We ran DFT (LDA) on a sheet of SnTaS3Se (+1% in-plane biaxial strain) and found that its E_vac − E_F is 5.65 eV. We ran DFT-PBEsol on a sheet of SbVSe4 and found that its E_vac − E_F is 5.25 eV. We ran DFT-PBEsol on a sheet of NbWS2Se2 (remark: doubtful) and found that its E_vac − E_F is 5.39 eV. When a sheet of SnHfSe2S2 (uniaxial strain of -1.6% in the sheet plane, transverse to the shortest primitive vector) is calculated with TPSS (remark: doubtful), the E_vac − E_F is 6.08 eV. We ran PBE+D3(BJ) on a sheet of CuSnO2 (remark: doubtful) and found that its E_vac − E_F is 5.05 eV. When a sheet of Ge2PbC3 (+1.2% in-plane biaxial strain) is calculated with DFT-PBE (remark: doubtful), the E_vac − E_F is 3.94 eV. We ran DFT-PBE on a sheet of TaSe2 (+2% in-plane biaxial strain) and found that its E_vac − E_F is 5.46 eV. When a sheet of WSeTe is calculated with vdW-DF2, the E_vac − E_F is 5.07 eV. We ran LAK on a sheet of HfTe5 (+1.5% in-plane biaxial strain) and found that its E_vac − E_F is 4.39 eV. We ran RPBE on a sheet of ZrSnSe4 (-1.2% biaxial strain in its plane) and found that its E_vac − E_F is 5.77 eV. We ran PW91 on a sheet of GeBiInTe4 (uniaxial ε = +1.2% along the shortest lattice translation) (remark: doubtful) and found that its E_vac − E_F is 5.00 eV. When a sheet of AlTaSe2Te2 (+3% uniaxial strain along a shortest lattice vector) is calculated with DFT-PBE (remark: doubtful), the E_vac − E_F is 4.98 eV. We ran DFT-PBEsol on a sheet of HfZrSn2Se8 (+1.5% biaxial strain in its plane) and found that its E_vac − E_F is 5.92 eV. When a sheet of TaSnS4 (+0.75% uniaxial strain in its plane, at right angles to a shortest lattice vector) is calculated with DFT-PBEsol, the E_vac − E_F is 5.54 eV. We ran DFT-HSE06 on a sheet of MoSSe (at the lattice parameters of GeSSe) (remark: doubtful: this k-mesh is coarse for a metal) and found that its E_vac − E_F is 5.44 eV. When a sheet of MnFeTe2 (+2% uniaxial strain in its plane, at right angles to a shortest lattice vector, other dimensions held) is calculated with DFT-PBEsol, the E_vac − E_F is 4.43 eV.